Computed values

compound  space group  functional  density [g/cm³]  energy above competing phases [meV/atom]  cohesive energy [eV/atom]  states at Fermi level [per eV per atom]
Ti3NbC4  #221  r2SCAN  5.66  2  7.29  0.23